[PET-OMat-S (machine-learned potential)] Pd3Ni5 in Pm: B_0 = 182 GPa
[MACE-MPA-0 (machine-learned potential)] PdNiGeSi in Pmm2: B_0 = 128 GPa
[DFT-r2SCAN] W2CSi in P-6m2: B_0 = 298 GPa
[MEAM (force field)] Fe2Co3Ni3 in Pmmm: B_0 = 204 GPa
[EAM (force field)] W3Mo4 in C2/m: B_0 = 295 GPa
[PET-OMAD-S (machine-learned potential)] ZnInGaTe4 in I-4: B_0 = 36 GPa
[DFT (LDA)] Ga3PAsSb in P3m1: B_0 = 70 GPa
[DFT-PBEsol] Ga3BP4 in P-43m: B_0 = 99 GPa
[GFN1-xTB (tight binding)] TiWMoReS8 in Pmm2 (remark: doubtful: it relaxed to a cell whose proportions differ from the given one's by over 8%): B_0 = 54 GPa
[PBEsol+D3] ordered Al0.5In0.5N in P-4m2: B_0 = 161 GPa
[MACE-MPA-0 (machine-learned potential)] Ti2N2O in Cmc2_1: B_0 = 70 GPa
[DFT-PBE] ferroelectric LiNbO3 in R3c: B_0 = 105 GPa [experiment: bulk modulus = 112 GPa]
[DFT-PBE] ordered Mg0.5Zn0.5Se in P6_3mc: B_0 = 50 GPa
[DFT-PBE] Al2NP in P3m1: B_0 = 111 GPa
[SevenNet-0 (machine-learned potential)] SnSi3CGe3 in Cm: B_0 = 70 GPa
[DFT-PBEsol] zinc-blende SnC: B_0 = 135 GPa
[MACE-MPA-0 (machine-learned potential)] ordered PbSe0.75S0.25 in Pm-3m: B_0 = 45 GPa
[SevenNet-0 (machine-learned potential)] Hf3NbN4 in C2/m: B_0 = 306 GPa
[PET-MAD-S 1.6 (machine-learned potential)] ordered Ge0.1Si0.9 in R3m: B_0 = 86 GPa
[PET-OMat-S (machine-learned potential)] ordered Mg0.5Hg0.5S in R3m: B_0 = 52 GPa
[r²SCAN+D3(BJ)] ordered Al0.5Ga0.5N in R-3m: B_0 = 267 GPa
[DFT-PBE] Sc5GaN6 in C2/m: B_0 = 197 GPa
[DFT-PBE] Ta2NbGe6 in C222: B_0 = 148 GPa
[PET-MAD-S 1.6 (machine-learned potential)] Ba3SrSi4N8 in Cm: B_0 = 100 GPa
[SevenNet-l3i5 (machine-learned potential)] CrFeAs2 in Pmc2_1 (remark: doubtful: it relaxed to a cell whose proportions differ from the given one's by over 8%): B_0 = 143 GPa
[DFT-PBE] ordered Sr0.5Ca0.5F2 in P4/mmm: B_0 = 70 GPa
[WC] PbSnSSe in R3m: B_0 = 58 GPa
[SevenNet-l3i5+D3(BJ) (machine-learned potential)] ScAlO3 in R3c: B_0 = 194 GPa [experiment: ScAlO3 (orthorhombic perovskite, Pnma): bulk modulus = 218 GPa (298 K)]
[PET-MAD-S 1.6 (machine-learned potential)] AgCuAl2 in Imm2: B_0 = 98 GPa
[rigid-ion Morse (force field)] MgZnGe2O6 in R3: B_0 = 189 GPa
[PET-OMAD-S (machine-learned potential)] Ta4NbC5 in C2/m: B_0 = 301 GPa
[PET-OMAD-S (machine-learned potential)] Cs2SnI6 double perovskite: B_0 = 11 GPa